Computed values

Q: What does AM05 give for KNa₃Se₂ (#115)?
A: The volume is 29.5 Å³ per atom.

Task: estimate the r²SCAN result for Ca₃AlO (#221).
Answer: volume 22.4 Å³ per atom

Task: estimate the EAM (force field) result for NiCu₂ (#63).
Answer: volume 11.7 Å³ per atom

Task: estimate the HSE06 result for La₂Bi (#139).
Answer: volume 34.1 Å³ per atom